Crystal; Case; Method; Length of the new Ge-N bond in the product [Å]; Length of the new H-Ga bond in the product [Å]
unpassivated clean GaN(10-10) surface; "reaction GeH4(g) → GeH3* + H* (dissociative adsorption; GeH3 goes to the N atom and H to the Ga atom) at two bonded surface atoms (bare Ga and bare N), 1.32 nm² cell"; r²SCAN+rVV10; 1.86; 1.55